Computed values

- Ca2BCN [Cm]: r2SCAN+rVV10 magnetic moment 0.0 μB/atom
- Ta₃Ni₅ [P4/mmm]: PBE highest magnetic moment on any atom 0.20 μB, volume magnetization μ_0M 0.04 T, unsigned degree of spin polarisation at E_F 8 %, energy of the lowest non-ferromagnetic order relative to the ferromagnetic state 0.0 meV per magnetic atom
- Ag₂ScAlSe₄ [I-4]: r2SCAN+rVV10 E_f -0.9 eV per atom
- RbNa₂BP₂ [I4/mmm]: r2SCAN+rVV10 magnetic moment 0.0 μB/atom